Computed values

r²SCAN+rVV10 run on free-standing (-111) slab of monoclinic (P21/c) ZrO2 with 6 cation layers, with 2 H2O taken up on each face, doped with 2 Al for Zr and 1 O vacancy per 44 Å² cell, dopants in the second cation layer (remark: not checked against measurements) finished: site-averaged aluminum effective coordination number = 5.4, average nearest-neighbor bond length of Al = 1.891 Å, average Bader effective charge of Al = 2.52 e, minimum Al–Al separation = 3.26 Å, shortest Al–V_O distance = 2.38 Å, bond-vector change averaged over bonds far from the dopants = 0.08 Å
r²SCAN+rVV10 run on β-Ga2O3(100) slab in vacuum (6 cation layers, bulk space group C2/m), indexed on a 12.2 × 3.0 × 5.8 Å cell, 2×1 cell, bare, doped with 1 Al for Ga per 35 Å² cell, dopants in the outermost cation layer (remark: not checked against measurements) finished: site-averaged aluminum effective coordination number = 4.0, average nearest-neighbor bond length of Al = 1.794 Å, average Bader effective charge of Al = 2.48 e, bond-vector change averaged over bonds far from the dopants = 0.00 Å